We ran r2SCAN on La on Rh's site in RhAl (Pm-3m) and found that its net Bader charge of lanthanum is 0.76 e, its magnetic moment on the La atom is 0 μ_B, its V_rel is 23.0 Å3, its closest La-Al contact is 2.82 angstrom and its closest La-Rh contact is 2.98 angstrom.

We ran r2SCAN on substitutional lanthanum on an ruthenium site in a-Ru37Ta37N26 (mean over sites) (remark: a learned potential made the glass) and found that its QB(La) is 1.01 e, its volume assigned to lanthanum by Bader partitioning of the charge density is 17.9 Å3, its local magnetic moment of La is 0 μ_B and its distance from La to its nearest neighbor is 2.54 angstrom.

We ran r2SCAN on N replacing O adjacent to Si replacing La in hexagonal La2O3 (P-3m1, no. 164) (charge +2, on the O site with 4 La at 2.37 to 2.45 Å) and found that its Bader charge on a single La atom at 4.1 Å from the defect centre is 2.10 e, its Bader charge on a single La atom at 4.2 Å from the defect centre is 2.12 e, its Bader charge on a single O atom at 4.3 Å from the defect centre is -1.39 e, its Bader charge on a single La atom at 4.8 Å from the defect centre is 2.11 e and its Bader charge on a single La atom at 5.0 Å from the defect centre is 2.12 e.

We ran r2SCAN on vacancy-mediated La diffusion in cubic OsAl (Pm-3m, no. 221) (on Al's site, paired with a vacancy of Al) and found that its Bader charge on La at the saddle point is 0.83 e, its m_La at the TS is 0 μ_B, its relaxation volume at the saddle point is 14.7 Å3, its shortest La–Os separation in the transition-state geometry is 2.64 angstrom and its shortest La–Al separation in the transition-state geometry is 3.08 angstrom.

We ran r2SCAN on an additional lanthanum atom in the amorphous Ta3N5 matrix (charge +3, mean over cells' lowest sites) (remark: a learned potential made the glass) and found that its QB(La) is 2.05 e and its N↑ − N↓ is 0.0 μ_B.

When La replacing vanadium in hexagonal VN (P-6m2, no. 187) is calculated with r2SCAN, the net Bader charge of lanthanum is 1.41 e, the magnetic moment on the La atom is 0.07 μ_B, the V_rel is 17.4 Å3, the closest La-N contact is 2.27 angstrom and the closest La-V contact is 2.72 angstrom.

We ran r2SCAN on an interstitial La atom in porous organosilicate glass (SiCOH) with two methyls per three Si atoms (charge +1, mean over cells) (remark: the glass is a bond-switching model; a saddle is unconfirmed) and found that its Q_Bader(La) at the saddle point of the migration path is 2.15 e, its net spin moment at the migration saddle point is 0.0 μ_B, its dNN(La) at the migration transition state is 2.04 angstrom and its host strain energy at the saddle point of the hop is 10.06 eV.